Simulation summary

When interstitial H near the interface of amorphous SiO2 on amorphous InGaZnO4 (model 2) (0.4 Å into the amorphous SiO2 from interface 2, bonded to 1 O at charge +1, bonded to 1 Zn at charge -1) is calculated with HSE (remark: one site in one model; one charge is only metastable; its depth differs with its charge; this method missed its lab check), the transition level above valence band of amorphous InGaZnO4 (+1/-1) is 3.42 eV, the transition level below conduction band of amorphous InGaZnO4 (+1/-1) is -0.80 eV, the transition level above valence band of amorphous SiO2 (+1/-1) is 4.17 eV and the transition level below conduction band of amorphous SiO2 (+1/-1) is 3.30 eV.

When a single oxygen vacancy flanked by 2 N that substitute for 2 O, near the interface of amorphous Al$_{2}$O$_{3}$ on amorphous InGaZnO$_{4}$ (1.5 Å into the amorphous InGaZnO4 from interface 1) is calculated with HSE (remark: one site in one model; the glass itself may hold the carrier; this method missed its lab check), the transition level above valence band of amorphous InGaZnO4 (+2/0) is 2.26 eV.